Calculated properties

r²SCAN with half a core hole gives an O atom (neighbours Ga at 1.87 Å (which has 5 O), In at 2.08 Å (6 O), In at 2.14 Å (5 O); 2.56 Å from the defect) at an O vacancy (charge 0; the missing O was bonded to 3 In and 1 Zn; nearest metals In at 1.7 Å, In at 2.1 Å, Zn at 2.3 Å, In at 2.4 Å and Zn at 3.3 Å) in amorphous multicomponent oxide with In, Ga and Zn cations in a mole ratio of 4:1:1 (smeared by 1 eV, energy axis anchored to the peak position measured for ZnO) (remark: not checked against measurements; a learned potential made the glass; it may ionize in a larger cell) a X-ray absorption cross-section σ at O K-edge peak 1 of 2 of 1.10 Mb and a σ$_{peak}$ (O K-edge, 2nd of 2 peaks) of 0.46 Mb.
r²SCAN with half a core hole predicts that an O atom (neighbours Ga at 1.90 Å (which has 4 O), In at 2.12 Å (5 O), In at 2.30 Å (5 O), In at 2.59 Å (6 O); 3.93 Å from the defect) at an O vacancy (charge +2; the missing O was bonded to 1 In, 1 Ga and 1 Zn; nearest metals In at 2.2 Å, Ga at 2.4 Å, Zn at 2.7 Å, Zn at 2.8 Å and In at 3.2 Å) in amorphous InGaZnO4 (1 eV broadening, energy scale calibrated to ZnO's measured peak) (remark: not checked against measurements; a learned potential made the glass) has a X-ray absorption cross-section σ at O K-edge peak 1 of 2 of 1.27 Mb and a σ$_{peak}$ (O K-edge, 2nd of 2 peaks) of 1.03 Mb.
LAK with a full core hole on r²SCAN geometries predicts that an O atom (neighbours Ga at 1.84 Å (which has 4 O), Zn at 2.04 Å (4 O), Zn at 2.06 Å (4 O), In at 2.20 Å (6 O); 3.68 Å from the defect) at an O vacancy (charge +2; the missing O was bonded to 2 In, 1 Ga and 1 Zn; nearest metals In at 2.0 Å, Zn at 2.2 Å, Ga at 2.3 Å, In at 2.7 Å and Zn at 3.3 Å) in amorphous multicomponent oxide with In, Ga and Zn cations in a mole ratio of 1:3:6 (smeared by 1 eV, energy axis anchored to the peak position measured for ZnO) (remark: not checked against measurements; a learned potential made the glass; includes a lasting rearrangement of the glass) has a X-ray absorption cross-section σ at O K-edge peak 1 of 3 of 1.21 Mb, a σ$_{peak}$ (O K-edge, 2nd of 3 peaks) of 0.97 Mb and an O K-edge XANES intensity at the top of peak 3 of 3 (as a cross section) of 0.53 Mb.
LAK with a full core hole on r²SCAN geometries predicts that an O atom (of a hydroxyl; neighbours Ga at 1.87 Å (which has 4 O), Zn at 1.98 Å (4 O); H at 0.987 Å; 0.99 Å from the defect) at interstitial H (charge +1; as a hydroxyl; nearest metals Zn at 2.4 Å, Ga at 2.4 Å, In at 2.4 Å, Ga at 2.8 Å and In at 2.8 Å) in amorphous multicomponent oxide with In, Ga and Zn cations in a mole ratio of 1:2:1 (smeared by 1 eV, energy axis anchored to the peak position measured for ZnO) (remark: not checked against measurements; a learned potential made the glass) has a X-ray absorption cross-section σ at O K-edge peak 1 of 2 of 1.50 Mb and a σ$_{peak}$ (O K-edge, 2nd of 2 peaks) of 0.67 Mb.
LAK with a full core hole on r²SCAN geometries gives an O atom (neighbours In at 2.12 Å (which has 5 O), In at 2.14 Å (5 O), In at 2.16 Å (6 O), In at 2.34 Å (7 O)) in indium gallium oxide (amorphous, 3 In per 1 Ga) (quenched structure 1, no defects, broadening of 1 eV, energy axis shifted so the ZnO peak matches experiment) (remark: not checked against measurements; a learned potential made the glass) a X-ray absorption cross-section σ at O K-edge peak 1 of 4 of 0.84 Mb, a σ$_{peak}$ (O K-edge, 2nd of 4 peaks) of 0.77 Mb, an O K-edge XANES intensity at the top of peak 3 of 4 (as a cross section) of 0.79 Mb and an O K-edge XAS peak cross-section (peak 4 of 4) of 0.34 Mb.
r²SCAN with a full core hole predicts that an O atom (neighbours Ga at 1.84 Å (which has 4 O), Zn at 1.94 Å (4 O), In at 2.13 Å (6 O)) in amorphous multicomponent oxide with In, Ga and Zn cations in a mole ratio of 3:1:2 (quenched structure 2, no defects, broadening of 1 eV, energy axis shifted so the ZnO peak matches experiment) (remark: not checked against measurements; a learned potential made the glass) has a X-ray absorption cross-section σ at O K-edge peak 1 of 3 of 1.14 Mb, a σ$_{peak}$ (O K-edge, 2nd of 3 peaks) of 0.95 Mb and an O K-edge XANES intensity at the top of peak 3 of 3 (as a cross section) of 0.60 Mb.
r²SCAN with a full core hole predicts that an O atom (of a hydroxyl; neighbours Zn at 1.98 Å (which has 4 O), Zn at 2.09 Å (4 O), Zn at 2.13 Å (5 O); H at 1.026 Å; 1.03 Å from the defect) at interstitial H (charge +1; as a hydroxyl; nearest metals Zn at 2.3 Å, Zn at 2.3 Å, Zn at 2.5 Å, Zn at 2.5 Å and In at 2.6 Å) in indium zinc oxide (amorphous, 1 In per 3 Zn) (smeared by 1 eV, energy axis anchored to the peak position measured for ZnO) (remark: not checked against measurements; a learned potential made the glass) has a peak photoabsorption cross section in the single-peaked O K-edge spectrum of 1.57 Mb.
r²SCAN with half a core hole predicts that an O atom (neighbours Ga at 1.86 Å (which has 5 O), In at 2.05 Å (5 O), In at 2.24 Å (6 O)) in indium gallium oxide (amorphous, 1 In per 1 Ga) (quenched structure 3, no defects, broadening of 1 eV, energy axis shifted so the ZnO peak matches experiment) (remark: not checked against measurements; a learned potential made the glass) has a X-ray absorption cross-section σ at O K-edge peak 1 of 4 of 0.83 Mb, a σ$_{peak}$ (O K-edge, 2nd of 4 peaks) of 1.14 Mb, an O K-edge XANES intensity at the top of peak 3 of 4 (as a cross section) of 0.97 Mb and an O K-edge XAS peak cross-section (peak 4 of 4) of 0.52 Mb.
LAK with a full core hole on r²SCAN geometries predicts that an O atom (of a hydroxyl; neighbours Ga at 1.96 Å (which has 4 O), Ga at 2.15 Å (6 O), Ga at 2.25 Å (5 O); H at 0.979 Å; 0.98 Å from the defect) at interstitial H (charge +1; as a hydroxyl; nearest metals Ga at 2.5 Å, Ga at 2.7 Å, Ga at 2.8 Å, Ga at 2.8 Å and Ga at 2.8 Å) in a-Ga$_2$O$_3$ (smeared by 1 eV, energy axis anchored to the peak position measured for ZnO) (remark: not checked against measurements; a learned potential made the glass) has a X-ray absorption cross-section σ at O K-edge peak 1 of 3 of 1.90 Mb, a σ$_{peak}$ (O K-edge, 2nd of 3 peaks) of 0.89 Mb and an O K-edge XANES intensity at the top of peak 3 of 3 (as a cross section) of 0.42 Mb.